Within rev-vdW-DF2, an ordered monolayer of the amine C8H19N (R-NH2 → RNH2*, R = octyl) on clean niobium (110) surface (3.72 molecules per nm², 2 per cell) is found to have a number of gauche bonds in the tails of 0 per cell, a mean number of bonds to the surface of 1 per molecule and a mean bond length from the molecule's N to the surface's Nb of 2.35 Å. Within HISS, an O vacancy with added H near the interface of orthorhombic Hf0.5Zr0.5O2(100) on amorphous Al2O3 (0.7 Å into the amorphous Al2O3 from interface 1) (remark: one site in one model; a lower structure may be missing; the passivant doesn't stay bonded at the defect; not checked against measurements) is found to have a binding energy (positive if bound) relative to a free H atom (charge +2 before and after) of 0.71 eV. Within harmonic transition-state theory on optB88-vdW//rev-vdW-DF2, hydrogen loss from adsorbed cyclo[CH2CH2CH2CH2CH2CH2CH2CH2] forming cyclo[CH2CH2CH2CH2CH2CH2CH2CH]* and H* on Al/Cu-terminated θ-CuAl2(101) (remark: the same calculation in rev-vdW-DF2 missed its lab check on barriers) is found to have a log10 of the forward rate constant in s⁻¹ (200 °C) of -3.2, a log10 of the forward rate constant in s⁻¹ (300 °C) of -0.5, a log10 of the forward rate constant in s⁻¹ (400 °C) of 1.4, a log10 of the backward rate constant in s⁻¹ (300 °C, per site at unit coverages) of 1.1 and a log10 of the reaction probability per collision from the gas (300 °C) of -11.6. Within ωB97M-V//ωB97X-D3(BJ), the gas-phase abstraction MoCp2Cl2 + H → MoCp2Cl + HCl (remark: this method missed its lab check on transition metals' reaction enthalpies) is found to have a reaction enthalpy at 298 K of -150.3 kJ/mol, a Gibbs energy of reaction at 100 °C and 1 bar of -164.5 kJ/mol, a Gibbs energy of reaction at 200 °C and 1 bar of -167.9 kJ/mol, a Gibbs energy of reaction at 300 °C and 1 bar of -171.1 kJ/mol and a Gibbs energy of reaction at 400 °C and 1 bar of -174.1 kJ/mol. Cd on Ga's site next to Mn on Ga's site in wurtzite GaN [P63mc] (charge +1, spin 1, about Cs symmetry, nucleus: N with 1 Mn at 1.74 Å, 2 Ga at 2.01 Å and 1 Cd at 2.28 Å, 1.74 Å from the atom with the most spin) was studied in HSE06 hybrid DFT, where its isotropic ¹⁴N hyperfine coupling a equals -3.92 MHz, its axial ¹⁴N hyperfine coupling b (A∥ = a + 2b) equals -2.21 MHz, its quadrupole coupling eQVzz/h of ¹⁴N equals 1.16 MHz, its field-gradient asymmetry η equals 0.10, its net spin on the atom (in its Voronoi cell) equals -0.060 electrons and its net s spin on the atom (in its PAW sphere) equals -0.004 electrons. A complex of a Si-on-Hf substitution and a Mg-on-Hf substitution in Hf1 O4 Zr1 [Pc] (polar orthorhombic phase, Hf and Zr in alternate (001) planes, charge -1, spin 1/2, about C1 symmetry, nucleus: Zr with 7 O at 2.10 to 2.22 Å, 2.15 Å from the atom with the most spin) was studied in PBEsol on HSE06 geometries (remark: this charge is never the stable one), where its net spin on the atom (in its Voronoi cell) equals -0.007 electrons. gaseous ZrCl4 (name: zirconium tetrachloride) was studied in binary-encounter-Bethe (BEB) theory on G0W0 levels//ωB97X-D3(BJ) (remark: not checked against measurements), where its electron-impact ionization rate coefficient (Maxwellian electrons, kT = 2 eV) equals 2.5e-16 m³/s, its electron-impact ionization rate coefficient (Maxwellian electrons, kT = 3 eV) equals 2.7e-15 m³/s, its electron-impact ionization rate coefficient (Maxwellian electrons, kT = 5 eV) equals 2.1e-14 m³/s and its electron-impact ionization rate coefficient (Maxwellian electrons, kT = 10 eV) equals 1.2e-13 m³/s. O_i near the a-Al2O3/a-In3GaZn2O8 interface (1.4 Å into the amorphous Al2O3 from interface 2, bonded to 1 Al + 2 O at charge +2, bonded to 3 Al + 1 In at charge -2) was studied in HSE06 hybrid DFT (remark: one site in one model; includes a wider rearrangement of the stack; this method missed its lab check), where its transition level above valence band of amorphous In3GaZn2O8 (0/-2) equals 1.44 eV, its transition level below conduction band of amorphous In3GaZn2O8 (0/-2) equals 0.82 eV, its transition level above valence band of amorphous Al2O3 (0/-2) equals 1.88 eV and its transition level below conduction band of amorphous Al2O3 (0/-2) equals 3.55 eV. gaseous GeH2(NMe2)2 (name: bis(dimethylamino)germane) was studied in G0W0@ωB97X-D3(BJ)//ωB97X-D3(BJ), where its binding energy of occupied level 1 (counted from the highest, with levels of like energy grouped) equals 8.4 eV, its binding energy of occupied level 2 (counted from the highest, with levels of like energy grouped) equals 8.6 eV, its binding energy of occupied level 3 (counted from the highest, with levels of like energy grouped) equals 11.6 eV, its binding energy of occupied level 4 (counted from the highest, with levels of like energy grouped) equals 12.1 eV, its binding energy of occupied level 5 (counted from the highest, with levels of like energy grouped) equals 12.1 eV and its binding energy of occupied level 6 (counted from the highest, with levels of like energy grouped) equals 13.0 eV. an As vacancy near the interface of Al0.25Ga0.75As strained in-plane to the GaAs(001) lattice (2.1 Å into the Al0.25Ga0.75As from interface 1, at a site bonded to 1 Al + 3 Ga) was studied in TASK (remark: one site in one model; not converged with the cell's size; the same calculation in HSE06 missed its lab check), where its transition level above valence band of GaAs (+1/-1) equals 0.58 eV and its transition level above valence band of GaAs (-1/-3) equals 1.07 eV. Within r²SCAN+rVV10, the band of the symmetric Si-Cl stretch of Cl bonded to Si (mixed with the Si-Cl stretch of Cl bonded to Hf and Si; one mode per cell) at the reacting site after the step SiCl4 → SiCl3* + Cl* on clean (-111) surface of HfO2 in the monoclinic phase (1.3 nm² cell) (remark: the product may have lower forms) is found to have a mean length of the stretching bonds of 2.024 Å, a Cartesian force constant between the bond's two atoms (along the bond) of 15.8 eV/Å² and a share of the named motion in the band of 56 %. Within rev-vdW-DF2, Si3H8* → SiH3SiHSiH3* + H* on CoSi(100) (Co/Si-terminated) with 3.2 nm⁻² of preadsorbed N,N'-dimethylacetamidinate (1.56 nm² cell, Me-amd: N,N'-dimethylacetamidinate) (remark: not checked against measurements; it may split as it lands; the layer rearranges into a lower form than its reference; the layer has a lower arrangement that the search missed) is found to have a reaction energy (each species adsorbed separately) of 0.56 eV. Zn_Hf near the a-HfO2/a-In3GaZn2O8 interface (5.4 Å into the amorphous HfO2 from interface 1, at a site bonded to 6 O) was studied in HSE06 hybrid DFT (remark: one site in one model; shallow levels aren't counted), where its stable charge with the Fermi level at the VBM of amorphous In3GaZn2O8 equals 0.00 e and its stable charge with the Fermi level at the CBM of amorphous In3GaZn2O8 equals -2 e. Within r²SCAN with half a core hole, an O atom (neighbours Ga at 1.97 Å (which has 4 O), In at 2.17 Å (5 O), In at 2.22 Å (6 O), In at 2.24 Å (5 O); 2.65 Å from the defect) at an O vacancy (charge 0; the missing O was bonded to 4 In; nearest metals In at 1.8 Å, In at 1.9 Å, In at 2.4 Å, In at 2.5 Å and Ga at 3.5 Å) in amorphous In-Ga oxide (In:Ga = 2:1) (remark: such values missed their lab check; a learned potential made the glass) is found to have a shift of the onset of the O K-edge absorption (relative to the same atom without the defect) of -0.29 eV and a shift of the centroid of the O K-edge absorption (relative to the same atom without the defect) of -0.30 eV. Within r²SCAN+rVV10 on rescaled rev-vdW-DF2 geometries, Zr substituting for one N atom 2.1 Å below the (100) surface of TiN (Zr relaxes off the site) (remark: the same calculation in rev-vdW-DF2 missed its lab check on pure metals; metastable, as a structure with a displaced host atom lies over 1 eV lower) is found to have a substitution energy (Zr taken from solid Zr, N returned to gaseous NH3 minus 3/2 H2) of 12.07 eV and a segregation energy (from the like site 4.3 Å deep, negative if this site is favored) of 0.37 eV. N diffusion away from the bulk at the Si-terminated IrSi(011) surface (axes b < a < c, the most weakly bound atom of an adsorbed layer of 5.1 N atoms/nm² (4 per cell), with the others left on the surface, from its most stable site up to 2.15 Å deep to that on the surface) was studied in rev-vdW-DF2 + harmonic transition-state theory (remark: not checked against measurements; the layer reconstructs the surface, and other reconstructions may be lower; a whole plane shifted sideways, so it may depend on the slab's size; metastable, as a structure with another adatom moved lies lower; the saddle leads to a state with another adatom moved), where its log10 of the rate constant in s⁻¹ (200 °C) equals -1.0, its log10 of the rate constant in s⁻¹ (300 °C) equals 1.5 and its log10 of the rate constant in s⁻¹ (400 °C) equals 3.2.